Calculated properties

According to rev-vdW-DF2, NH2 adsorbed on ethylbenzene-precovered Ru(10-15) (1.8 PhEt/nm²) (1.69 nm² cell, PhEt: ethylbenzene) (remark: this method missed its lab check on clean surfaces; the clean surface's cell may differ in width) has a change in adsorption energy relative to the clean surface (positive = weaker binding) of 0.21 eV. At the optB88-vdW//rev-vdW-DF2 level, NiCp2 adsorbed on Ni/Si-terminated NiSi(111) precovered with 7.8 Ni per nm² (lateral cell area: 1.54 nm²) (remark: the same calculation in rev-vdW-DF2 missed its lab check on clean surfaces; an adsorbate's ring lies on the surface, and has nearly left its metal; it binds differently on the clean surface) shows a change in adsorption energy relative to the clean surface (positive = weaker binding) of -1.32 eV. According to r²SCAN+rVV10//rev-vdW-DF2, adsorbed SiH(CH3)3 on Mo(110) with preadsorbed Cl at 8.0 atoms/nm² (lateral cell area: 1.12 nm²) (remark: the same calculation in rev-vdW-DF2 missed its lab check on clean surfaces; an adsorbed state may be short-lived; it may split as it lands) has a change in adsorption energy relative to the clean surface (positive = weaker binding) of 0.15 eV. According to RPBE//rev-vdW-DF2, adsorbed CH2OH on Rh(111) with preadsorbed F at 11.9 atoms/nm² (lateral cell area: 1.01 nm²) (remark: the same calculation in rev-vdW-DF2 missed its lab check on clean surfaces; includes a transfer of charge that depends on the cell, and is probably overstated; it binds differently on the clean surface) has a change in adsorption energy relative to the clean surface (positive = weaker binding) of -1.14 eV. According to rev-vdW-DF2, (CH3)2NNH2 adsorbed on Ir(111) precovered with 1.9 (EtCp) per nm² (1.61 nm² cell) (remark: this method missed its lab check on clean surfaces; the clean surface's cell may differ in width) has a change in adsorption energy relative to the clean surface (positive = weaker binding) of 0.62 eV. According to r²SCAN+rVV10//rev-vdW-DF2, SiH3N(CH3)2 adsorbed on Si-terminated CoSi2(111) precovered with 3.4 (EtCp) per nm² (1.49 nm² cell) (remark: the same calculation in rev-vdW-DF2 missed its lab check on clean surfaces; the layer has a lower arrangement that the search missed; the clean surface's cell may differ in width; it binds differently on the clean surface) has a change in adsorption energy relative to the clean surface (positive = weaker binding) of 0.73 eV.